Task: estimate the scalar-relativistic r2SCAN result for a neutral Tc atom interacting with a neutral Ru atom in vacuum (lowest state found, V(r)/(Z_1Z_2e²/4πε_0r)) (remark: not checked against measurements).
Answer: screening function (0.7 Å apart) 0.0235, screening function (0.8 Å apart) 0.0156 and screening function (0.9 Å apart) 0.0102

Task: estimate the ωB97X-D3(BJ) result for gaseous Rh(CO)⁺ (triplet, cation of: carbonylrhodium).
Answer: zero-point energy 0.202 eV

Task: estimate the RPBE result for Si segregated to the coincidence interface between Mo(001) and TiN(001) (solute coverage 1 atom per 0.79 nm², 8:9 coincidence cell, 45° rotation, TiN strained -0.7% and -0.7%) (remark: the same calculation in r2SCAN missed its lab check; an idealized interface, with no sites tried inside the TiN).
Answer: Rice-Wang change in the work of separation per solute atom (negative if embrittling) (solute on the Mo fracture surface) -0.04 eV

Task: estimate the RPBE result for the Σ13 (510)[001] symmetric tilt grain boundary in CsCl-type NiAl (remark: not checked against measurements).
Answer: work of separation 3.01 J/m²

Q: What does LAK on r2SCAN geometries give for an O atom (bonded to 3 In and 1 Zn; 3.47 Å from the defect) at interstitial H (charge -1; as a hydroxyl; nearest metals In at 2.7 Å, In at 2.8 Å, In at 2.9 Å, In at 3.0 Å and Zn at 3.1 Å) in amorphous indium gallium zinc oxide with an atomic ratio of In:Ga:Zn = 3:1:1 (remark: such values missed their lab check; a learned potential made the glass; metals trap two of the electrons, and in HSE06 such forms are almost never as stable as charge +1; includes a lasting rearrangement of the glass)?
A: The quadrupole coupling C_Q of ¹⁷O is 1.63 MHz.

Q: What does PBEsol ΔSCF on HSE06 geometries give for an O atom (bonded to 1 H at 1.03 Å and 2 Si at 1.74 to 1.82 Å; 2.8 Å from the defect's centre; 1.0 Å into the amorphous SiO2 from the interface at the Si face (0001) of 4H-SiC) at interstitial H (charge +1; 3.8 Å into the amorphous SiO2 from the interface at the Si face (0001) of 4H-SiC) in a stack of 4H-SiC slab with SiO2-covered polar surfaces (remark: atoms' shifts narrowly missed their lab check; one small model of the interface; a bond of the stack has broken)?
A: The core-level O 1s binding-energy shift (relative to the same atom without the defect) is 2.39 eV, the initial-state part of the O 1s shift (relative to the same atom without the defect) is 2.19 eV and the final-state (screening) part of the O 1s shift (relative to the same atom without the defect) is 0.20 eV.

Task: estimate the HSE06 ΔSCF result for a Zn atom (bonded to 3 O at 1.84 to 2.07 Å and 1 N at 1.92 Å; bonded to the added N; 1.9 Å into the amorphous In3GaZn2O8 from the interface) at N on O's site with added H (charge +3; spin moment 1 μB; 1.8 Å into the amorphous In3GaZn2O8 from the interface) in a stack of amorphous HfO2 on amorphous In3GaZn2O8 (remark: atoms' shifts narrowly missed their lab check; one small model of the interface; the mean of any spin-split line; includes a wider rearrangement of the stack; atoms move off their sites; a lower structure may be missing).
Answer: core-level Zn 2p binding-energy shift (relative to the mean line inside the amorphous In3GaZn2O8 without the defect) 0.23 eV

Task: estimate the LAK on r2SCAN geometries result for an H atom (of a hydroxyl; nearest O at 0.989 and 1.71 Å; its O has In at 2.14 Å (which has 6 O), In at 2.19 Å (6 O), In at 2.39 Å (6 O)) at an O vacancy holding two H (charge +2; as one H on metal and a hydroxyl; the missing O was bonded to 4 In; nearest metals In at 2.0 Å, In at 2.1 Å, In at 2.4 Å, In at 2.6 Å and In at 3.5 Å) in a-In-Zn-O (cation ratio In:Zn = 1:1) (remark: such values missed their lab check, which had only other elements; a learned potential made the glass).
Answer: quadrupole coupling C_Q of ²H 0.217 MHz and field-gradient asymmetry η 0.03

Task: estimate the r²SCAN result for the surface vacancy defect (V_W) on BCC tungsten (310) (surface reconstruction not considered) (remark: not checked against measurements).
Answer: formation energy (against the bulk) 0.27 eV

Task: estimate the PBEsol (partly with r2SCAN force constants) + T-matrix and Boltzmann transport result for the F_O defect in alpha-Al2O3 (R-3c, No. 167) (charge state -1, off-site F (interstitial–vacancy-like), free-carrier scattering neglected, defect concentration 1×10²⁰ cm⁻³, directionally averaged) (remark: the same calculation in r2SCAN missed its lab check on dopants that give free carriers; the defect's scattering is probably a little low).
Answer: reduction of the lattice thermal conductivity at 300 K 33 % and added thermal resistivity at 300 K 14 m K/kW

Q: What does r²SCAN give for In-substituted wurtzite AlN (16.7% of all cation sites) with substitution limited to every second c-plane cation layer (fully relaxed Al40In8N48 supercell) (remark: not checked against measurements)?
A: The lattice constant a is 3.176 Å and the lattice constant c is 5.120 Å.

Task: estimate the r²SCAN result for Ru (P63/mmc, No. 194) (under isotropic tensile stress) (remark: past the first instability in r2SCAN).
Answer: stiffness of the softest long-wavelength acoustic wave (at 10% mean linear strain) 65.4 GPa

Task: estimate the LAK on r2SCAN geometries result for a Ga atom (bonded to 5 O; 3.90 Å from the defect) at an O vacancy (charge 0; the missing O was bonded to 3 Ga; nearest metals Ga at 1.3 Å, Ga at 1.7 Å, Ga at 2.4 Å, Ga at 3.3 Å and Ga at 3.7 Å) in glassy Ga2O3 (remark: such values missed their lab check; a learned potential made the glass).
Answer: quadrupole coupling C_Q of ⁷¹Ga -20.2 MHz

Task: estimate the RPBE//rev-vdW-DF2 result for C2H6* → 2 CH3* on Al/Co-terminated CoAl(110) (remark: not checked against measurements).
Answer: reaction energy (each species adsorbed separately) 0.41 eV

Q: What does HSE06 on r2SCAN geometries give for an In atom (bonded to 6 O at 2.10 to 2.33 Å) in amorphous InGaZnO4 (cooled at 270 K/ps) (defect-free, quenched sample 3) (remark: such values missed their lab check, which had only other elements; a learned potential made the glass; the sign means little, as η is near 1)?
A: The quadrupole coupling C_Q of ¹¹⁵In is 163 MHz.

Task: estimate the PBE0-D3(BJ) result for the gas-phase reaction Al(MeCp)I2 → AlHI2 + cyclo[C(CH2)CHCHCHCH] (remark: the same calculation in ωB97M-V missed its lab check on main-group barriers; the saddle lies below the separated products; a bond opens before this saddle, over an unknown barrier).
Answer: activation enthalpy at 298 K (one step) 205.0 kJ/mol and activation entropy at 298 K and 1 bar (one step) -11 J/(mol K)

Q: What does r²SCAN give for an In atom (neighbours O at 2.13, 2.22, 2.25, 2.26 and 2.31 Å; H at 1.89 Å; nearest metal Zn at 3.15 Å; 1.89 Å from the defect) at interstitial H (charge -1; as H on metal; nearest metals In at 1.9 Å, In at 2.0 Å, In at 2.2 Å, Zn at 2.9 Å and In at 3.5 Å) in amorphous indium gallium zinc oxide with an atomic ratio of In:Ga:Zn = 5:1:6 (remark: not checked against measurements; a learned potential made the glass; usually not the lowest form at this charge; includes a lasting rearrangement of the glass; without the cell's charged background, about 0.2 eV higher per unit of positive charge; with the core hole its sign may differ)?
A: The initial-state In 1s binding-energy shift (relative to its element's mean in the defect-free film) is 0.33 eV and the initial-state In 1s binding-energy shift (relative to the same atom without the defect) is 0.38 eV.

Task: estimate the r²SCAN result for Ru on Ba's site in tetragonal BaTiO3 (P4mm) (remark: the perfect host is probably unstable at 0 K; the spin is unsure).
Answer: unpaired electrons (charge +6) 0.0, unpaired electrons (charge +4) 0.0, unpaired electrons (charge +2) 4, unpaired electrons (charge +1) 1, unpaired electrons (charge 0) 0.0 and unpaired electrons (charge -1) 1

Task: estimate the r2SCAN+rVV10 result for an F atom (in CF2; bonded to C; one of 2 alike) of reacted CF3 (split into CF2 (on Co and Si) and F (on Si)) on clean CoSi2(111) surface with Si–Co–Si trilayer termination (surface coverage 0.91 nm⁻²) (remark: other products may be lower).
Answer: bond length F-C 1.35 Å and height above the adsorbate-free surface's top heavy atom 2.1 Å

Task: estimate the HSE06 + Boltzmann transport with a constant mean free path result for Cu2S2Tl (I4/mmm, No. 139) (r²SCAN geometry) (remark: the same calculation in r2SCAN missed its lab check; so anisotropic that a polycrystal's value can lie far from the mean).
Answer: ordinary weak-field Hall coefficient at 295 K (negative if electron-like) (field along a) 4.06 ×10⁻¹⁰ m³/C, ordinary weak-field Hall coefficient at 295 K (negative if electron-like) (field along c) 4.47 ×10⁻¹⁰ m³/C and ordinary weak-field Hall coefficient at 295 K (negative if electron-like) (averaged over directions) 4.20 ×10⁻¹⁰ m³/C

Q: What does HSE06//r2SCAN+rVV10 give for amorphous HfO2 with 0.8 Cl per nm² put in place of OH, relative to a starting surface with 6.7 OH per nm² (surface unit cell of 1.20 nm²) (remark: one patch of a glass that a learned potential made)?
A: The shift of the vacuum level from the unmodified surface (against the potential deep in the slab) is 0.63 eV.

Q: What does RPBE ΔSCF on r2SCAN+rVV10 geometries give for a surface Cu atom (bonded to 9 Cu, and to Cl of the adsorbate; level with the adsorbate-free surface's top heavy atom; one of 6 alike) beside the adsorbed product of the step MoO2Cl* → MoO2* + Cl* (earlier: MoO2Cl2 dissociates at its bond to Cl) on clean Cu(111) (surface coverage 1.14 nm⁻²) (remark: its lab check passed, but had no case like this; the product may have lower forms)?
A: The core-level Cu 2p3/2 binding energy (from the Fermi level, calibrated to one measured line) is 932.56 eV and the core-level Cu 2p3/2 binding-energy shift (relative to the substrate's own line) is -0.25 eV.

Task: estimate the transition-state theory on HSE06-D3(BJ)//r2SCAN+rVV10 result for the reaction O-H* + SiMe3(NEt2) → O-SiMe3* + HNEt2 (SiMe3(NEt2) = (diethylamino)trimethylsilane) on amorphous SiO2 with 4.1 OH per 100 Å² of surface (at a gas pressure of 10 Pa, in a 1.45 nm² simulation cell) (remark: r2SCAN+rVV10 missed its lab check on sticking probabilities; one patch of a glass that a learned potential made; the adsorbed and transition states count from slightly different forms of the surface; the reference surface relaxed to a lower form; the slab has a lower form).
Answer: Arrhenius activation energy of the reaction from the adsorbed state (250 °C) 0.52 eV and log10 of the rate constant of the reaction from the adsorbed state in s⁻¹ (250 °C) 6.6

Q: What does rev-vdW-DF2 on r2SCAN+rVV10 geometries give for Ti single atom on pristine InSe monolayer, free-standing (remark: the same calculation in r2SCAN+rVV10 missed its lab check; a lower state that displaces an atom of the sheet isn't counted)?
A: The binding energy (at its deepest site, against the free atom, positive if bound) is 3.07 eV.

Q: What does RPBE + a Boltzmann size-effect model give for Li2AuGa (F-43m) (averaged over orientations, single crystal with fully diffuse surfaces) (remark: not checked against measurements; its bulk resistivity comes from a calculation that missed its lab check)?
A: The square-wire resistivity at 295 K (5 nm wide) is 28.9 μΩ cm, the square-wire resistivity at 295 K (10 nm wide) is 19.6 μΩ cm, the square-wire resistivity at 295 K (20 nm wide) is 15.0 μΩ cm and the square-wire resistivity at 295 K (50 nm wide) is 12.3 μΩ cm.

Q: What does scalar-relativistic r2SCAN give for an isolated pair of neutral Ti and Ni atoms (lowest electronic state found, relative to the separate atoms) (remark: not checked against measurements; r2SCAN's free Ti atom has a configuration that isn't the lowest in CCSD(T))?
A: The interaction energy (1.4 Å apart) is 4.312 eV, the interaction energy (1.5 Å apart) is 1.232 eV, the interaction energy (1.6 Å apart) is -0.533 eV and the interaction energy (1.8 Å apart) is -2.080 eV.

Task: estimate the r²SCAN result for amorphous W2N with one added Ga atom (initially placed in the largest voids and relaxed, averaged over sites) (remark: a learned potential made the glass).
Answer: Bader charge of Ga (at rest) 0.33 e, Bader volume of Ga (at rest) 13.0 Å³, magnetic moment of Ga (at rest) 0.0 μB and distance from Ga to its nearest atom (at rest) 2.07 Å

Q: What does PBEsol on r2SCAN geometries give for substitutional Zr on the Ru sublattice at an anti-phase boundary on (112) in AlRu (Pm-3m, No. 221) (fault vector 1/2[11-1], slid laterally off the ideal configuration) (remark: not checked against measurements)?
A: The segregation energy (on the site nearest the fault plane, negative if bound) is -0.829 eV.

Task: estimate the ωB97M-V/C-PCM//B3LYP-D4 result for the aqueous cleavage of the Si-O bond of Si(CH3)2(OH)-OSi(OH)3 (a cluster model of a low-k organosilicate) by water (helped by H3PO4) (3 further explicit waters, etchant at 1 mol/L, associative path) (remark: this method missed its lab check).
Answer: Gibbs energy of the reactant complex relative to the separated reactants (25 °C) 14.0 kJ/mol, Gibbs energy of the intermediate relative to the separated reactants (adduct, 25 °C) 101.2 kJ/mol and Gibbs energy of the product complex relative to the separated reactants (25 °C) 19.4 kJ/mol

Q: What does r²SCAN give for Ti migration by the interstitial mechanism in W2C (P-31m)?
A: The Bader charge of Ti (at the transition state) is 1.09 e, the magnetic moment of Ti (at the transition state) is 0.0 μB, the relaxation volume (at the transition state) is 17.3 Å³, the shortest Ti-C distance (at the transition state) is 2.18 Å and the shortest Ti-W distance (at the transition state) is 2.41 Å.

Task: estimate the PBE0-D3(BJ)/SMD//B3LYP-D4 result for the reaction in which aqueous acid, as H3O⁺, hydrolyzes the Ta–N bond of a TaO(OH)2-NHTaO(OH)2 cluster mimicking an oxidized tantalum nitride surface (with 3 extra water molecules treated explicitly, 1 mol L⁻¹ etchant, via hydrolysis) (remark: this method missed its lab check; includes the metal's uptake of water; the metal may hold too few waters; forms with a further bridge, which can be much lower, were left out).
Answer: Gibbs energy of the reactant complex relative to the separated reactants (25 °C) -83.4 kJ/mol, Gibbs energy of the transition state relative to the separated reactants (Ta-N breaks, 25 °C) -44.2 kJ/mol and Gibbs energy of the product complex relative to the separated reactants (25 °C) -110.9 kJ/mol

Task: estimate the transition-state theory on ωB97M-V//PBE0-D3(BJ) result for the gas-phase reaction Ti(OiPr)4 + H2O → Ti(OH)(OiPr)3 + iPrOH (remark: not checked against measurements; the saddle lies below the separated products; the barrier from the reactants' complex may be much higher).
Answer: log10 of the rate per molecule in s⁻¹ under 100 Pa of the co-reactant (200 °C) 0.4, log10 of the rate per molecule in s⁻¹ under 100 Pa of the co-reactant (300 °C) 0.7 and log10 of the rate per molecule in s⁻¹ under 100 Pa of the co-reactant (400 °C) 1.0